Mg3Ir2PtIn3 [P-62m, no. 189], neutral N interstitial, 27 atoms per supercell, pure elements as reference; vdW-DF-cx (remark: doubtful: it includes the strain energy of another functional's geometry); defect formation energy: 0.66 eV
VPd2Cu [P4/mmm], (110) surface, 9.6 Å film; LDA; density of states within about 0.2 eV of the Fermi level: 0.831 states/eV per atom
CrP4, (001) film, about 11 Å thick; HSE06 (remark: doubtful); calculated band gap: 0.00 eV
MnPt2Ni9, (0001) film, about 12 Å thick ({111} on the underlying cubic axes), with Co for the outermost Ni; HSE06; net moment: 1.32 μB/atom